CdI2, two-dimensional (2D) nanosheet by PBE -> lowest Γ-point phonon frequency excluding acoustic modes (imaginary reported as negative) 45.39 cm^-1
Zr2SSe3, two-dimensional (2D) nanosheet, on the lattice of Mo2SSe3 by GFN1-xTB (tight binding) -> computed direct band gap 0.361 eV
SbTaSe4 (space group P-6m2), -3% biaxial strain in the (0001) plane, other dimensions held by PBE+D3(BJ) -> electronic density of states near the Fermi level (within about 0.2 eV) 0.637 states/eV per atom, E_strained − E_unstrained 22.83 meV/atom, mean in-plane stress (negative in compression) -5.385 GPa
YCo6Ge6 (space group P6/mmm) by PBE -> mean atomic volume 13.6 Å³ per atom
Fe3NiB4 (space group Imm2), +2.4% biaxial strain in the (010) plane by PBEsol -> total magnetic moment per atom 0.43 μB per atom
Ga2AlAs3 (space group P3m1) by r2SCAN -> mean atomic volume 22.8 Å³ per atom
TaNbW2O8 (space group Cmm2), +2% biaxial strain in the (010) plane, other dimensions held by PBEsol (remark: doubtful: the cells may differ in a second way, such as a distortion that only some of them made, so their differences needn't come from the stated change) -> electronic density of states near the Fermi level (within about 0.4 eV) 0.372 states/eV per atom, E_strained − E_unstrained 26.61 meV/atom, mean in-plane stress (negative in compression) 11.63 GPa
KLaHf2O6 (space group Amm2) by MACE-MPA-0 (machine-learned potential) (remark: without LO-TO splitting) -> highest optical phonon frequency at Γ 763 cm^-1
tetragonal Ca2Cd3As3 (space group P4mm, no. 99) by SevenNet-0 (machine-learned potential) (remark: doubtful: it relaxed to a cell whose proportions differ from the given one's by over 8%) -> formation energy per atom -0.44 eV atom⁻¹
cubic CaMgFeH6 (space group F-43m, no. 216), +1.5% biaxial strain in the (110) plane by PBEsol -> computed band gap E_g 1.49 eV
tetragonal ZrHfC2 (space group P4/mmm, no. 123) by PET-OMat-S (machine-learned potential) -> G_VRH 161.1 GPa, modulus of elasticity (Hill average) 391.4 GPa, elastic stiffness c11 437.5 GPa, elastic stiffness c12 140.7 GPa, elastic stiffness c13 107.8 GPa, elastic stiffness c33 471.8 GPa
cubic AuCu2 (space group Fd-3m, no. 227) by PET-OMat-S (machine-learned potential) -> formation energy per atom 0.01 eV atom⁻¹
cubic NaYZr2O6 (space group Fm-3m, no. 225) by PBE (remark: doubtful) -> hole effective mass (harmonic mean over directions) 1.375 m_0
orthorhombic Fe3NiB2 (space group Fmm2, no. 42), +3.38% shear strain between [001] and [100] by PBEsol -> electronic density of states near the Fermi level (within about 0.2 eV) 0.729 states/eV per atom, degree of spin polarisation around E_F -15.97 %, largest local spin magnetic moment μ_spin 1.999 μ_B, E_strained − E_unstrained 4.123 meV/atom, σ_shear 4.447 GPa
monoclinic Se (space group P21/c, no. 14) by r2SCAN+D3(BJ) -> computed band gap E_g 1.50 eV [observed: band gap = 1.74 eV (β)]
Bi4AsTe4I (space group C2/m), +1% biaxial strain in the (100) plane by r2SCAN+D4 -> computed band gap E_g 0.00 eV